Calculations on the (110) Li11CuMo6O24 surface (space group P1) with r²SCAN yield a surface energy per unit area of 0.38 J/m².

Calculations on the (001) facet of hafnium digermanide (HfGe2) (space group P4/nmm) with r²SCAN yield a surface energy per unit area of 0.72 J/m².